DFT results

Crystal	Symmetry	System	Method	Remark	Result
(100)-oriented ZnSr2PAs surface	P21/m, monoclinic	21.1 Å thick film	DFT (PBEsol)	-	theoretical E_gap 0.46 eV
MnCu4Te4	I-42m, tetragonal	Bi(Te), sublattice concentration 1/16	vdW-DF2	-	density of states within about 0.4 eV of the Fermi energy 0.441 states/eV per atom; near-E_F spin polarization 33.17 %; cell spin magnetic moment 11.86 μ_B; largest on-site spin moment 3.357 μ_B
hexagonal InGdO3	-	F(O) (site 4 of 4), sublattice concentration 1/18	HSE06 hybrid DFT	doubtful: it includes the strain energy of another functional's geometry	ΔE_sub -0.12 eV
PtTi3C2	P63/mmc, hexagonal	N(C), sublattice concentration 1/16	HSE06 hybrid DFT	-	density of states within about 0.4 eV of the Fermi energy 0.399 states/eV per atom
AuBa2P	R3m, rhombohedral	S(P), sublattice concentration 1/7	DFT (PBEsol)	doubtful	cell spin magnetic moment 0.244 μ_B; largest on-site spin moment 0.009 μ_B
NiV	P4/nmm, tetragonal	-	PET-OMat-S (machine-learned potential)	without LO-TO splitting	top zone-centre optical mode 315 cm-1
Sc2SbS	R3m, rhombohedral	-	MS1	-	density of states within about 0.4 eV of the Fermi energy 0.570 states/eV per atom
GeSe2	I-42d, tetragonal	Ag(Ge), sublattice concentration 1/10	DFT (PBEsol)	doubtful: it relaxed to a cell whose proportions differ from the given one's by over 8%	ΔE_sub 2.43 eV
CdCaK2Sb2	P-4m2, tetragonal	Bi(Cd), sublattice concentration 1/4	r2SCAN meta-GGA	-	cell length a 5.049 Å; unit-cell parameter c 8.430 Å; average distance from the impurity site to the 4 nearest atoms 3.261 Å; change in average atomic volume 3.000 %
(110)-oriented AlCo2Ta surface	Fm-3m, cubic	6.2 Å thick film	r2SCAN meta-GGA	-	density of states within about 0.2 eV of the Fermi energy 0.584 states/eV per atom; near-E_F spin polarization -22.25 %; largest on-site spin moment 1.073 μ_B
Al3SrSi	I4mm, tetragonal	-	DFT-LDA	-	density of states within about 0.4 eV of the Fermi energy 0.414 states/eV per atom
Ge4N4SO	Cm, monoclinic	-	HSE06 hybrid DFT	-	theoretical E_gap 4.15 eV
MnFrF3	Pm-3m, cubic	Cr(Mn), sublattice concentration 1/6	DFT (PBEsol)	-	cell spin magnetic moment 1 μ_B; largest on-site spin moment 4.250 μ_B
SnVO2	R-3m, rhombohedral	Pb(Sn), Pb doping level: 25%	PBEsol+DMFT	-	largest paramagnetic-state d-shell local moment at long times 1.955 μ_B; maximum equal-time d-shell moment 2.163 μ_B
Zn3Hg2S4Se	I-4m2, tetragonal	-	Stillinger-Weber (force field)	without LO-TO splitting	top zone-centre optical mode 440 cm-1
MoP	P-6m2	F substituting for P, 5.56% F	r2SCAN meta-GGA	-	density of states within about 0.4 eV of the Fermi energy 0.448 states/eV per atom
La8As3PSe4	R-3m	Sr substituting for La (next to 2 As, 1 P and 3 Se), 1 in 16	r²SCAN+SOC	-	density of states within about 0.4 eV of the Fermi energy 0.388 states/eV per atom
MoV	Fd-3m, cubic	Vac(V)[0], 32 atoms per supercell	DFT (PBEsol)	-	density of states within about 0.4 eV of the Fermi energy 0.915 states/eV per atom
InAu8	C2/m, monoclinic	-	GAM	-	theoretical E_gap 0.00 eV
ordered Cs0.5Rb0.5S	Imm2, orthorhombic	V(Rb)[0], 32-atom supercell, elemental reference states	HSE06 hybrid DFT	doubtful: it includes the strain energy of another functional's geometry	E_f 2.84 eV
Sn2PbK2Se4	C2/m, monoclinic	-	GW (G0W0 from PBEsol)	-	theoretical E_gap 1.18 eV
(001)-oriented AlCu2Co2 surface	I4/mmm, tetragonal	7.1 Å thick film	DFT (PBEsol)	-	net spin moment 0.30 μ_B/atom
MgZnGe3O8	Cm	Sb substituting for Ge (site 1 of 2), 16.7% Sb	vdW-DF3-opt2	-	theoretical largest E_g near the Fermi energy 1.994 eV; theoretical electronic gap between occupied and empty levels 0.000 eV
(10-11)-oriented Cu2Nb surface	P6/mmm, hexagonal	10.5 Å thick film	WC	-	density of states within about 0.2 eV of the Fermi energy 0.470 states/eV per atom
Zr2BiAs	P63/mmc	-	BEEF-vdW	-	density of states within about 0.4 eV of the Fermi energy 0.363 states/eV per atom
(100)-oriented ordered InP0.2As0.8 surface	I4/mmm, tetragonal	4.0 Å thick film	r2SCAN meta-GGA	-	specific surface energy 0.47 J/m^2
ordered Sr0.125Ca0.875	Fm-3m, cubic	La(Sr), sublattice concentration 1/4	HSEsol	-	density of states within about 0.4 eV of the Fermi energy 0.969 states/eV per atom
(100)-oriented ZrPdAs2 surface	P4/nmm, tetragonal	13.5 Å thick film	PET-OMAD-S (machine-learned potential)	-	specific surface energy 1.32 J/m^2
(11-20)-oriented LaBaTe2 surface	R-3m, rhombohedral	11.6 Å thick film	DFT (PBEsol)	-	specific surface energy 0.66 J/m^2
beta-HgS	-	Zr(Hg), Zr doping level: 12.5%	r2SCAN meta-GGA	doubtful	cell spin magnetic moment 0.187 μ_B; largest on-site spin moment 0.101 μ_B
V2Mo2S5Te3	P3m1, trigonal	Sb(Te) (site 1 of 3), sublattice concentration 1/9	HSE06 hybrid DFT	-	density of states within about 0.4 eV of the Fermi energy 0.187 states/eV per atom; near-E_F spin polarization 18.63 %; cell spin magnetic moment 6.194 μ_B; largest on-site spin moment 1.267 μ_B
SrClBr	P4/nmm, tetragonal	V(Cl)[0], 24 atoms per supercell	GW (G0W0 from HSE06)	-	theoretical largest E_g near the Fermi energy 3.377 eV; theoretical electronic gap between occupied and empty levels 2.159 eV